First-principles data

rhombohedral Au2SnSb2 (R-3m, No. 166), (0001) in-plane biaxial strain of +1.5% / DFT (r2SCAN) / average DOS within approximately ±0.2 eV of the Fermi level 0.447 states/eV per atom / E(ε) − E(0) 2.427 meV per atom / mean biaxial stress (tension positive) 1.044 GPa
orthorhombic TaRuP (Pnma, No. 62) / DFT (r2SCAN) / unit cell dimension a 6.306 angstrom / unit-cell parameter b 3.713 angstrom / unit cell dimension c 7.165 angstrom / density 12.39 g/cc / average nearest-neighbor distance 2.447 angstrom
TiPtPb (F-43m) / PET-OMAD-S (machine-learned potential) / volume per atom 20.4 Å³ per atom
tetragonal CoCu3Al4 (P4/mmm, No. 123) / MACE-MPA-0 (machine-learned potential) (remark: without LO-TO splitting) / maximum zone-center phonon frequency (no LO-TO splitting) 343 cm^-1
monoclinic CaOF (C2/m, No. 12) / PBEsol+D3(BJ)-ATM / arithmetic mean of the Voigt and Reuss shear moduli 44.92 GPa / modulus of elasticity (Hill average) 116.7 GPa / ν_VRH 0.299 / polycrystalline longitudinal sound velocity 6.904 km s⁻¹ / transverse acoustic velocity vT in polycrystalline form 3.695 km s⁻¹
hexagonal Sc6FeSe2 (P-62m, No. 189) / hybrid DFT (HSE06) / computed energy band gap 0.00 eV
tetragonal PtNi8 (I4/mmm, No. 139) / DFT (r2SCAN) / unit cell dimension a 7.525 angstrom / unit cell dimension c 3.549 angstrom / density 10.99 g/cc / average nearest-neighbor distance 2.448 angstrom
tetragonal TiWMn (I4mm, No. 107), (110) in-plane biaxial strain of +1% / DFT (r2SCAN) / volume per atom 14.3 Å³ per atom
TiRuAl3 (P3m1) / r²SCAN+rVV10 / volume per atom 16.8 Å³ per atom
rhombohedral LiAg2MoO3F3 (R3, No. 146) / DFT (r2SCAN) / CBM effective mass 2.23 m0
ScBiS3 (P-1), P-1 order with 58% unlike pairs / PET-OMat-S (machine-learned potential) / formation energy per atom -1.10 eV/atom
Ca2RuIrO6 (C2/m) / DFT-PBEsol / average DOS within approximately ±0.2 eV of the Fermi level 0.622 states/eV per atom / spin polarisation near the Fermi level -4.00 % / maximum local spin moment 0.205 Bohr magnetons